{"formula": "α-cristobalite SiO2(101) with 4.9 single silanols per nm²", "case": "band of the O-H stretch of OH bonded to Si (the higher in wavenumber of 2 such; one mode per cell) at the reacting site after the step Zn-O-H* + HfCl4 → Zn-O-HfCl3* + HCl (earlier: ZnMe2 binds at O-H and loses Me as CH4, then H2O replaces the grafted group's Me with OH, releasing CH4), 1.6 nm² cell", "xc": "DFT-PBEsol", "remark": "the product may have lower forms", "average length of the stretching bonds [Å]": 0.971}